First-principles data

ferroelectric orthorhombic hafnium oxide, aluminum–vacancy complex (Al_Hf–V_O), charge 0, spin 1/2, on the O site with 4 Hf at a mean 2.18 Å, about C1 symmetry, nucleus: Hf with 6 O at 2.03 to 2.21 Å, with the most spin
functional: DD-PBE0 on HSE06 geometries
remark: hardly checked against measurements for such a metal; the electron may be partly the host's own; the orbital term is left out, and may be large; the isotropic part lacks core polarization
isotropic ¹⁷⁷Hf hyperfine coupling a: 148 MHz
axial ¹⁷⁷Hf hyperfine coupling b (A∥ = a + 2b): 11.4 MHz

4H-SiC [P63mc], N on C's site next to interstitial N, 4H polytype, charge +1, Cs symmetry
functional: PBEsol at r2SCAN's lattice
bond length N-C (at the defect): 1.380 Å
mean distance from N to 2 Si neighbours (for the defect's N nearest to Si): 1.851 Å

the reaction CH3CH2I* → CH2CH2I* + H* on Mo(110) precovered with 3.6 PF3 per nm², 1.12 nm² cell
functional: harmonic transition-state theory on optB88-vdW//rev-vdW-DF2
remark: the same calculation in rev-vdW-DF2 missed its lab check on clean surfaces' barriers; any barrier to entering the layer is left out; the saddle is mainly another motion than the bond's breaking; further bonds break past the saddle
log10 of the reaction probability per collision from the gas (300 °C, if the layer doesn't block it): 0.0

amorphous Ga-Zn-O with Ga:Zn = 1:1, O atom (bonded to 1 Ga and 2 Zn; 3.06 Å from the defect) at interstitial H (charge -1; as H on metal; nearest metals Zn at 1.6 Å, Zn at 1.8 Å, Ga at 2.9 Å, Zn at 3.2 Å and Zn at 3.3 Å)
functional: LAK on r2SCAN geometries
remark: such values missed their lab check; a learned potential made the glass; usually not the lowest form at this charge
quadrupole coupling C_Q of ¹⁷O: 3.30 MHz

amorphous InGaZnO_x (In/Ga/Zn molar ratio 3/1/1), In atom (with a share of the trapped electrons; neighbours O at 2.14, 2.15, 2.18 and 2.32 Å; nearest metal Ga at 2.59 Å; 2.27 Å from the defect) at an O vacancy holding one H (charge -1; as H on metal; the missing O was bonded to 2 In, 1 Ga and 1 Zn; nearest metals Zn at 2.0 Å, Ga at 2.1 Å, In at 2.3 Å, In at 2.5 Å and In at 3.2 Å)
functional: DFT (r2SCAN)
remark: such values missed their lab check, which had only other elements; a learned potential made the glass; it may ionize in a larger cell; metals trap two of the electrons, and in HSE06 such forms are almost never as stable as charge +1
quadrupole coupling C_Q of ¹¹⁵In: 353 MHz
field-gradient asymmetry η: 0.75

gaseous InF(OH)2, name: fluorodihydroxoindium
functional: binary-encounter-Bethe (BEB) theory on G0W0 levels//ωB97X-D3(BJ)
remark: not checked against measurements
total electron-impact ionization cross section at 12 eV: 0.00564 Å²
total electron-impact ionization cross section at 15 eV: 0.647 Å²
total electron-impact ionization cross section at 20 eV: 2.31 Å²
total electron-impact ionization cross section at 30 eV: 4.90 Å²
total electron-impact ionization cross section at 50 eV: 7.80 Å²
total electron-impact ionization cross section at 70 eV: 8.89 Å²

a Ge vacancy near the interface of pseudomorphic Si on Si0.75Ge0.25(001), 2.1 Å into the Si0.75Ge0.25 from interface 1, at a site bonded to 4 Si
functional: hybrid DFT (HSE06)
remark: one site in one model; a nearby site is lower; a lower state of another sort isn't counted; this method missed its lab check; includes rebonding
vertical level above valence band of Si0.75Ge0.25 (charge -1 to -2): 1.01 eV
relaxation energy after the vertical transition (charge -1 to -2): 0.38 eV
vertical level above valence band of Si0.75Ge0.25 (charge -2 to -1): 0.47 eV
relaxation energy after the vertical transition (charge -2 to -1): 0.16 eV
mass-weighted displacement ΔQ between the charge states (-1/-2): 6.3 amu^½ Å

amorphous InGaZnO_x (In/Ga/Zn molar ratio 1/3/6), O atom (bonded to 1 In and 2 Zn; 2.87 Å from the defect) at an O vacancy holding one H (charge +1; as H on metal; the missing O was bonded to 4 Zn; nearest metals Zn at 1.8 Å, Zn at 2.1 Å, Zn at 2.7 Å, Zn at 2.8 Å and Ga at 3.5 Å)
functional: DFT (r2SCAN)
remark: such values missed their lab check; a learned potential made the glass
quadrupole coupling C_Q of ¹⁷O: 4.77 MHz
field-gradient asymmetry η: 0.41

amorphous SiO2 bearing 4.1 fluorine atoms per square nanometer, N atom (bonded to 2 C and Hf; N-C 1.44 to 1.46 Å, N-Hf 2.03 Å) of intact adsorbed HfCp(NMe2)3, surface concentration Γ = 0.69 nm⁻²
functional: PBEsol ΔSCF on r2SCAN+rVV10 geometries
remark: not checked against measurements; one small patch, and a learned potential made the glass; the surface is metastable, as it has a lower form
core-level N 1s binding-energy shift (relative to N bonded to 2 C and Hf in gaseous HfCp(NMe2)3, a mean over 3 such atoms): 0.69 eV

adlayer of CN on the Al-terminated (110) facet of ZrAl3 in the D0₂₃ structure, A = 1.47 nm²
functional: r2SCAN+rVV10//rev-vdW-DF2
remark: not checked against measurements; the surface itself rearranges; at best metastable in rev-vdW-DF2; lies above a mixture of thinner and denser layers in rev-vdW-DF2
mean formation energy per adsorbate (5.4 per nm², against CH4(g), NH3(g) and H2(g)): 2.42 eV

hydroxylated (0001) surface of α-Al2O3 with a bridging OH density of 15.3 nm⁻², Al atom (in CH3AlClO3; bonded to O and Cl, and to 3 O of the surface) of the adsorbed product of the step O-AlMeCl* + O3 → O-AlCl(OOOMe)* (earlier: AlMe2Cl monomer binds at O-H and loses Me as CH4), surface concentration Γ = 0.73 nm⁻²
functional: PBEsol ΔSCF on r2SCAN+rVV10 geometries
remark: not checked against measurements; the product may have lower forms
core-level Al 2p3/2 binding-energy shift (relative to Al bonded to 2 C and Cl in gaseous AlMe2Cl): -2.17 eV

CuAu-I ordered InGaAs2, tellurium–vacancy complex (Te_As–V_Ga), ordered model with indium and gallium on alternate (001) planes (actual alloy mostly disordered), defect charge -2
functional: DFT (r2SCAN)
remark: such values missed their lab check; one k-point can split like atoms by about 0.3 eV
initial-state As 3d binding-energy shift from the perfect crystal (mean over 2 atoms 2.8 Å from the defect's centre): -0.98 eV
initial-state As 3d binding-energy shift from the perfect crystal (one atom 2.9 Å from the defect's centre): -0.94 eV
initial-state As 3d binding-energy shift from the perfect crystal (mean over 2 atoms 4.3 Å from the defect's centre): -0.35 eV

amorphous InGaZnO_x (In/Ga/Zn molar ratio 3/2/1), H atom (neighbours In at 1.93 Å (which has 5 O), In at 2.22 Å (5 O), In at 2.23 Å (5 O); nearest O at 2.61 and 2.66 Å) at an O vacancy holding one H (charge +1; as H on metal; the missing O was bonded to 3 In and 1 Ga; nearest metals In at 2.1 Å, In at 2.3 Å, In at 2.3 Å, Ga at 2.4 Å and Ga at 3.7 Å)
functional: HSE06 on r2SCAN geometries
remark: such values missed their lab check, which had only other elements; a learned potential made the glass
quadrupole coupling C_Q of ²H: 0.021 MHz
field-gradient asymmetry η: 0.48

Co/o-ZrO2/Co stack in short circuit ((111)-oriented Pca2_1 film, (0001)-oriented metal), 6-cation-plane film, Co (hcp) strained to match, abrupt contacts, single-domain state, P vs. cubic fluorite
functional: PBEsol on r2SCAN+rVV10 geometries
remark: the same calculation in r2SCAN+rVV10 missed its lab check; an electrode reconstructed; includes any change in the interface's bonding
change in the electron barrier on polarization switching (pointing away from the electrode minus toward it): -0.02 eV

amorphous InGaZnO_x (In/Ga/Zn molar ratio 2/1/3), O atom (neighbours Ga at 1.90 Å (which has 4 O), Zn at 2.00 Å (4 O), Zn at 2.08 Å (4 O), In at 2.45 Å (6 O), Zn at 2.50 Å (5 O)), pristine structure from quench run 4, 1 eV line broadening, absolute energy scale set by the measured peak of ZnO
functional: r2SCAN with half a core hole
remark: not checked against measurements; a learned potential made the glass
peak cross-section of the O K-edge absorption (1st of 2 peaks): 1.53 Mb
peak cross-section of the O K-edge absorption (2nd of 2 peaks): 1.16 Mb

BF3 on clean β-Si3N4(0001), coverage 0.67 per nm², reacted: split into BF2 (on N and Si) and F (on Si), 1 B-F bond opened
functional: RPBE-D3//r2SCAN+rVV10
remark: not checked against measurements; the surface is metastable, as it has a lower form; other products may be lower
reactive adsorption energy from the gas (negative if exothermic): -3.58 eV

ferroelectric lithium tantalate, vanadium atom occupying a tantalum lattice site
functional: hybrid DFT (HSE06)
distance from the V atom to its nearest neighbour, O (charge 0): 1.71 Å
displacement of the V atom from the lattice site (charge 0): 0.13 Å
distance from the V atom to its nearest neighbour, O (charge -1): 1.74 Å
displacement of the V atom from the lattice site (charge -1): 0.07 Å
distance from the V atom to its nearest neighbour, O (charge -2): 1.97 Å
displacement of the V atom from the lattice site (charge -2): 0.05 Å

Zn(C2H5)2 on C2H5-precovered Rh(111) (5.0 C2H5/nm²), A = 1.01 nm²
functional: r2SCAN+rVV10//rev-vdW-DF2
remark: the same calculation in rev-vdW-DF2 missed its lab check on clean surfaces; an adsorbed state may be short-lived; only a state on top of the layer, and a chemisorbed one may have been missed; the slab's lower magnetic state isn't used
adsorption energy (negative if bound): -0.64 eV

cubic SiC (3C, F-43m) with 6.25% of the silicon atoms replaced by thallium (3.0×10²¹ cm⁻³), regularly spaced neutral dopants, constrained to the pristine r2SCAN cell, no SO coupling
functional: TASK on r2SCAN geometries
remark: not checked against measurements; its carriers are neither clearly free nor bound; the valence band edge is ill-defined
shift on doping of the lowest level into which the valence band edge splits: -0.628 eV
spectral weight of the lowest level into which the valence band edge splits: 32 %
shift on doping of the second-lowest level into which the valence band edge splits: 0.334 eV
spectral weight of the second-lowest level into which the valence band edge splits: 57 %

amorphous Ga-Zn-O with Ga:Zn = 2:1, O atom (neighbours Ga at 1.85 Å (which has 4 O), Ga at 1.92 Å (4 O), Zn at 1.95 Å (3 O); 1.98 Å from the defect) at an O vacancy (charge +2; the missing O was bonded to 2 Ga and 1 Zn; nearest metals Ga at 2.3 Å, Zn at 2.3 Å, Ga at 2.4 Å, Ga at 3.1 Å and Ga at 3.4 Å)
functional: r2SCAN with a full core hole
remark: such values missed their lab check; a learned potential made the glass
shift of the onset of the O K-edge absorption (relative to the same atom without the defect): 0.29 eV
shift of the centroid of the O K-edge absorption (relative to the same atom without the defect): -0.18 eV

periclase (magnesium oxide), nitrogen–nitrogen complex (N_O–N_O), q = +4, C2v
functional: DFT (r2SCAN)
bond length N-N (at the defect): 1.129 Å
net spin moment: 0 μB

amorphous HfO2/amorphous SiO2 heterostructure, O atom (bonded to 1 Si at 1.59 Å and 1 Hf at 2.08 Å with an angle of 131°; 2.5 Å from the defect's centre; 0.5 Å into the amorphous SiO2 from the interface) at interstitial H (charge -1; 0.4 Å into the amorphous SiO2 from the interface) in a stack
functional: PBEsol ΔSCF on HSE06 geometries
remark: atoms' shifts narrowly missed their lab check; one small model of the interface; includes a wider rearrangement of the stack
core-level O 1s binding-energy shift (relative to the same atom without the defect): -0.13 eV
initial-state part of the O 1s shift (relative to the same atom without the defect): -0.13 eV
final-state (screening) part of the O 1s shift (relative to the same atom without the defect): 0.00 eV

amorphous InGaZnO_x (In/Ga/Zn molar ratio 3/1/2), O atom (bonded to 3 In and 1 Zn; 2.89 Å from the defect) at an O vacancy (charge 0; the missing O was bonded to 3 In and 1 Ga; nearest metals In at 1.5 Å, Ga at 1.8 Å, In at 2.3 Å, In at 2.4 Å and Zn at 3.0 Å)
functional: LAK on r2SCAN geometries
remark: such values missed their lab check; a learned potential made the glass; it may ionize in a larger cell
quadrupole coupling C_Q of ¹⁷O: -3.17 MHz

Hf-doped SrZrO3 perovskite (4 Hf replacing Zr per 8 f.u.), one quasi-random supercell, stress: none, space group: P-1, pseudocubic axes: a ≤ b ≤ c
functional: DFT (PBEsol)
remark: the same calculation in PBEsol on the r2SCAN+rVV10 structure missed its lab check
optical permittivity along a: 4.53
optical permittivity along b: 4.57
optical permittivity along c: 4.57